DFT results

Within HISS, a C atom occupying a B lattice site (CB) in cubic B2Cu5Pd5 (F-43m) (substitution level 1/4) is found to have an electronic DOS in a window of about ±0.4 eV centered on the Fermi energy of 0.203 states/eV per atom. tetragonal AgBaMg2Zn(100) surface (I4mm) (4.6 Å thick layer) was studied in PET-MAD-S 1.6 (machine-learned potential), where its E_surf equals 0.68 J/m². A neutral vacant Se site (VSe) (site 2 of 3) in trigonal Al2Se3 (P3m1) (45-atom supercell, Se-rich conditions) was studied in r2SCAN+D3(BJ)-ATM, where its defect formation energy equals 3.85 eV. Within optPBE-vdW, cubic CuLaPdY (F-43m) (remark: doubtful) is found to have an average Fermi velocity of 3.759 10⁵ m/s.